Calculations on a film of monoclinic Al2O3 (100) on orthorhombic Bi2TeO6 (110) with r²SCAN+rVV10 yield a work of interfacial separation of 1.00 J/m^2, a shortest interfacial contact distance of 1.87 angstrom and an interface dipole of 0.347 eV.